At the r²SCAN level, Ti3NbGa in P21/m shows a magnetisation of 0.23 T and a spin polarisation at Fermi level of 10 %.
At the r²SCAN+rVV10 level, NaBaBSe3 in C2/m shows a mean Bader charge (Na) of 0.85 e, a mean Bader charge (Ba) of 1.50 e, a mean Bader charge (B) of 1.05 e and a mean Bader charge (Se) of -1.14 e.
At the r²SCAN level, Ca2RhGa6 in C2/m shows a states at the Fermi level per eV per atom of its element (Ca 3d) of 0.20, a states at the Fermi level per eV per atom of its element (Rh 4d) of 0.26, a states at the Fermi level per eV per atom of its element (Ga 4s) of 0.026 and a states at the Fermi level per eV per atom of its element (Ga 4p) of 0.21.
At the r²SCAN level, Rh4Zn3Ga in I4/mmm (remark: metallic, and in good metals electrons carry most of the heat) shows a bulk over shear modulus of 2.20, a longitudinal sound speed of 5.54 km/s, a transverse sound speed of 2.95 km/s, a mean sound speed of 3.29 km/s, a Debye temperature of 413 K and a minimum lattice thermal conductivity of 1.1 W/(m K).